Calculated properties

DFT-HSE06 run on KMnBr5 [P-1] finished: theoretical VBM–CBM gap = 1.28 eV